KRbSe3 (Cmc21), temperature: 300 | Boltzmann equation in r2SCAN | mean lattice thermal conductivity at 300 K by the Boltzmann equation in r2SCAN: 0.54 W/(m K)
RhYO3 (Pnma) | Boltzmann equation in r2SCAN | mean lattice thermal conductivity at 300 K by the Boltzmann equation in r2SCAN: 4.92 W/(m K)
Sn3Se2S4 (P-3m1), temperature: 300 | Boltzmann equation in r2SCAN+rVV10 | mean lattice thermal conductivity at 300 K by the Boltzmann equation in r2SCAN: 8.21 W/(m K) | lattice thermal conductivity in its worst direction at 300 K by the Boltzmann equation in r2SCAN: 0.48 W/(m K) | ratio of the lattice thermal conductivity in r2SCAN with dispersion forces at 300 K in the best direction to that in the worst: 25.0 | mean width of the phonons, as a share of their frequency, in r2SCAN with dispersion forces at 300 K: 1.9 % | share of the lattice thermal conductivity that is tunnelling between modes at 300 K by the Boltzmann equation in r2SCAN: 2 %
YLF (YLF) | Boltzmann equation in r2SCAN | mean lattice thermal conductivity at 300 K by the Boltzmann equation in r2SCAN: 5.72 W/(m K); vs measured: thermal conductivity 6 W/(m K) (laser rod material)
HfSeS (R3m), temperature: 300 | Boltzmann equation in r2SCAN+D4 | mean lattice thermal conductivity at 300 K by the Boltzmann equation in r2SCAN: 10.40 W/(m K)
Li8CeO6 (R-3) | Boltzmann equation in r2SCAN | mean lattice thermal conductivity at 300 K by the Boltzmann equation in r2SCAN: 3.17 W/(m K)
SnBeB2O5 (P21/c), temperature: 300 | Boltzmann equation in r2SCAN | mean lattice thermal conductivity at 300 K by the Boltzmann equation in r2SCAN: 3.89 W/(m K) | lattice thermal conductivity in r2SCAN at 300 K in the worst direction: 2.72 W/(m K) | ratio of the lattice thermal conductivity in r2SCAN at 300 K in the best direction to that in the worst: 2.3 | mean width of the phonons, as a share of their frequency, in r2SCAN at 300 K: 1.7 % | share of the lattice thermal conductivity that is tunnelling between modes at 300 K by the Boltzmann equation in r2SCAN: 11 %
CaIn2Te4 (Cccm), temperature: 300 | Boltzmann equation in r2SCAN+rVV10 | mean lattice thermal conductivity at 300 K by the Boltzmann equation in r2SCAN: 0.79 W/(m K) | lattice thermal conductivity in its worst direction at 300 K by the Boltzmann equation in r2SCAN: 0.60 W/(m K) | ratio of the best direction's lattice thermal conductivity to the worst's at 300 K by the Boltzmann equation in r2SCAN: 1.85